DFT results

Task: estimate the r²SCAN result for Ta$_4$VS$_8$ (space group P6$_3$/mmc, no. 194).
Answer: formation energy -1.33 eV per atom

Task: estimate the r2SCAN+rVV10 result for EuGe$_2$I$_6$ (space group C2/m, no. 12).
Answer: formation energy -0.81 eV per atom

Q: What does r²SCAN give for ZrFeAl$_2$ (space group P2$_1$/m, no. 11)?
A: The formation energy is -0.38 eV per atom.

Q: What does r2SCAN+rVV10 give for Cs$_2$LaYSe$_4$ (space group P$\bar{3}$m1, no. 164)?
A: The formation energy is -2.06 eV per atom.

Q: What does r²SCAN give for TiMnFeSi (space group F$\bar{4}$3m, no. 216)?
A: The formation energy is -0.41 eV per atom.

Task: estimate the r2SCAN+rVV10 result for Rb$_2$MgAt$_4$ (space group I4/mmm, no. 139).
Answer: formation energy -1.23 eV per atom

Q: What does r2SCAN+rVV10 give for K$_3$PaSe$_4$ (space group Cmmm, no. 65)?
A: The formation energy is -1.58 eV per atom.

Task: estimate the r2SCAN+rVV10 result for CuScCl$_4$ (space group C2/c, no. 15).
Answer: formation energy -1.83 eV per atom

Q: What does r²SCAN give for La2Al3Ge (space group Pmm2)?
A: The formation energy is -0.67 eV per atom.

Q: What does r2SCAN+rVV10 give for Ag$_2$InBr$_8$ (space group C2/m, no. 12)?
A: The formation energy is -0.42 eV per atom.

Q: What does r²SCAN give for Sr$_2$NiCuSn$_4$ (space group Amm2, no. 38)?
A: The formation energy is -0.49 eV per atom.

Q: What does r²SCAN give for Ti$_5$GaAl$_2$ (space group I4/mmm, no. 139)?
A: The formation energy is -0.39 eV per atom.

Q: What does r²SCAN give for Ac$_2$CuIrO$_8$ (space group P$\bar{1}$, no. 2)?
A: The formation energy is -1.90 eV per atom.

Task: estimate the r²SCAN result for Sr$_3$CaCu (space group Pm$\bar{3}$m, no. 221).
Answer: formation energy 0.04 eV per atom

Task: estimate the r²SCAN result for Mg$_3$In$_2$Sn$_3$ (space group C2, no. 5).
Answer: formation energy 0.00 eV per atom

Q: What does r²SCAN give for Nb$_2$RhIr$_5$ (space group Pbam, no. 55)?
A: The formation energy is -0.66 eV per atom.

Q: What does r²SCAN give for Sc$_4$CBiSb (space group Cmcm, no. 63)?
A: The formation energy is -0.91 eV per atom.

Q: What does r²SCAN give for LaAcH6 (space group R-3m)?
A: The formation energy is -0.67 eV per atom.

Task: estimate the r2SCAN+rVV10 result for Ag3SnTe3 (space group R-3).
Answer: formation energy -0.11 eV per atom

Q: What does r²SCAN give for HfMoCo$_4$ (space group F$\bar{4}$3m, no. 216)?
A: The formation energy is -0.08 eV per atom.

Task: estimate the r²SCAN result for Ag3Au7Al2 (space group P-1).
Answer: formation energy -0.14 eV per atom

Task: estimate the r²SCAN result for Sr$_{14}$Al$_8$As$_3$ (space group R$\bar{3}$, no. 148).
Answer: formation energy -0.57 eV per atom

Q: What does r²SCAN give for FeIrPt6 (space group I4/mmm, No. 139)?
A: The formation energy is -0.15 eV per atom.

Q: What does r²SCAN give for ScRhGe (space group Ima2)?
A: The formation energy is -1.06 eV per atom.